* Cs2ThH2S4 (space group P-1): PBEsol average volume per atom 28 Å^3/atom
* AgRhTe4 (space group P2/m): LDA D(E) averaged from about 0.4 eV below to about 0.4 eV above EF 0.392 states/eV per atom
* Ge7Si4C (space group Cm), neutral Ge monovacancy (site 6 of 7), 36-atom cell, from the pure elements: r2SCAN defect formation energy 3.3 eV
* Li14Mn2O9 (space group P-3): PET-OMat-S (machine-learned potential) average volume per atom 10 Å^3/atom
* Sn6AuNi3 (space group R-3m): PBEsol D(E) averaged from about 0.2 eV below to about 0.2 eV above EF 0.371 states/eV per atom, Voigt–Reuss–Hill shear modulus 41.35 GPa, Young's modulus (Voigt–Reuss–Hill average) 109.1 GPa, C11 152.2 GPa, C12 78.92 GPa, C13 68.92 GPa
* CdMgS2 (010) (space group Pmmn), 13.2 Å film: HSE06 ionization energy 5.8 eV
* SnCdO3 (100) (space group Pnma), 11.2 Å film: HSEsol (remark: doubtful: it includes the strain energy of another functional's geometry) surface energy 1.3 J/m²
* Ga3AlMg2O8 (space group Cm): r2SCAN E_form -2.6 eV/atom
* Ga3Fe (space group P4_2/mnm), Mn-for-Ga substitution (3-fold site), 1 in 24: BEEF-vdW M_tot per cell 4 Bohr magnetons, largest on-site spin moment 3.730 Bohr magnetons
* CaP3 (100) (space group C2/m), 7.9 Å film: HSE06 ionization energy 4.3 eV
* perovskite VKF3 (space group Pm-3m), Rb-for-K substitution, 1 in 8: HSE06 (remark: not the ground state) computed max. energy gap near EF 3.129 eV, computed energy of the lowest unoccupied state relative to the highest occupied state 3.129 eV, M_tot per cell 24 Bohr magnetons, largest on-site spin moment 2.429 Bohr magnetons
* Zn3Pt4Mn (space group Pmmm): HSE06 average volume per atom 15 Å^3/atom
* HfSe3 (space group P2_1/m): r²SCAN+D3(BJ) computed max. energy gap near EF 0.525 eV, computed energy of the lowest unoccupied state relative to the highest occupied state 0.525 eV [lab value: optical gap = 1.02 eV (ZrSe3 type, diffuse reflectance spectroscopy)]
* RuSeTe (space group P213), (001) surface, 12.3 Å film: r2SCAN ionization energy 5.1 eV
* GaAg2SrSi (100) (space group I4mm), 8.9 Å film: rev-vdW-DF2 (remark: doubtful: it includes the strain energy of another functional's geometry) surface energy 1.0 J/m²
* AlYMg (space group P31m), Ge-for-Al substitution (next to 3 Mg and 6 Y), 1 in 9: PET-MAD-S 1.6 (machine-learned potential) substitution energy E_sub -1.3 eV
* Ge-III (100), 11.9 Å film, hydrogen-capped: PBEsol electron affinity (EA) 4.0 eV
* PbSn2Te3 (space group Immm): PET-OMat-S (machine-learned potential) average volume per atom 34 Å^3/atom
* PtY2Te (11-20) (space group R-3m), 6.1 Å film: r²SCAN+D3(BJ) surface energy 1.2 J/m²
* Mo2TaTi2 (space group R-3m), neutral Mo-on-Ta antisite defect, 35-atom cell, from the pure elements: HSE06 (remark: doubtful: it includes the strain energy of another functional's geometry) defect formation energy 0.4 eV
* ZrCuSiAs-type ZnLaAsO, Cu-for-Zn substitution, 1 in 8: r2SCAN a 4.072 angstrom, c 9.128 angstrom, mean distance between the dopant and its 8 nearest neighbours 2.672 angstrom, per-atom volume change ΔV/V0 -0.642 %
* Sc3SiN (space group P4/mbm): r2SCAN average volume per atom 16 Å^3/atom
* KIBr2 (space group R-3m), neutral I-on-Br antisite defect, 28-atom cell, from the pure elements: PET-OMat-S (machine-learned potential) defect formation energy 0.4 eV
* Ni3Sb2As2 (space group P21/c), (010) surface, 15.9 Å film: HSE06 workfunction 4.8 eV